Simulation summary

When Al16Bi8SSe31 in P1 is calculated with HSEsol, the formation energy per atom is -0.85 eV per atom.
When Au3Hf5 in P4/mmm is calculated with r²SCAN, the formation energy per atom is -0.45 eV per atom.
We ran LDA on Cr5W4 in I4/mmm and found that its formation energy per atom is 0.11 eV per atom.
When Zr4Cu3As8 in P-4m2 is calculated with r²SCAN, the formation energy per atom is -0.73 eV per atom.
We ran r²SCAN on Zr2N in P-3m1 and found that its formation energy per atom is -1.34 eV per atom.
When La2Pt3Ge in Pmm2 is calculated with r²SCAN, the formation energy per atom is -1.16 eV per atom.
When Co3MnO8 in P63mc is calculated with HSE06, the formation energy per atom is -1.00 eV per atom.
We ran r2SCAN+U on CaGaLaMoO6 in Pc and found that its formation energy per atom is -2.82 eV per atom.
When CuIn2Sc in Cmcm is calculated with r2SCAN+rVV10, the formation energy per atom is -0.34 eV per atom.
We ran r²SCAN on IrMo2Ti8 in C2/m and found that its formation energy per atom is -0.26 eV per atom.
We ran r²SCAN on NaSr2 in C2/m and found that its formation energy per atom is 0.02 eV per atom.
We ran HSEsol on TlAl31Ge16Te16 in P2 and found that its formation energy per atom is -0.25 eV per atom.